Ba4InTe5 [I4] / HSE06 hybrid DFT / calculated electronic band gap: 0.5 eV
Y3Mg3Pt2Au [P-62m, #189] / r2SCAN meta-GGA / average atomic basin volume of yttrium from Bader analysis: 16.5 Å^3 / average atomic basin volume of magnesium from Bader analysis: 7.4 Å^3 / average atomic basin volume of platinum from Bader analysis: 39.5 Å^3 / average atomic basin volume of gold from Bader analysis: 43.9 Å^3
W2Rh3Zn [P4/mmm, #123] / r2SCAN meta-GGA / average atomic basin volume of tungsten from Bader analysis: 13.8 Å^3 / average atomic basin volume of rhodium from Bader analysis: 15.5 Å^3 / average atomic basin volume of zinc from Bader analysis: 11.0 Å^3
HfIrIn [P-62m, #189], iridium-193 Mössbauer spectra / r2SCAN meta-GGA / average isomer shift relative to Ir metal: 0.37 mm/s
BaSrMnS3 [Pnma] / HSE06 hybrid DFT / calculated minimum direct band gap: 2.94 eV
cesium guanidinate [Pnma, #62] / r²SCAN+rVV10 / bulk modulus under hydrostatic loading: 28.2 GPa
V4AuC2As [P-6m2] / r2SCAN meta-GGA / unscreened Drude plasma energy: 2.96 eV / minimum principal-axis bare plasma energy ħω_p,min: 2.71 eV / lowest plasmon excitation energy: 16.79 eV / solar absorptance of an opaque sample: 40 % / visible light transmission (VLT) through a 10 nm film: 19 % / hyperbolic bandwidth: 0.00 eV
Cu5MnF12 [C2/m, #12] / r²SCAN+U / formation enthalpy: -2.1 eV/atom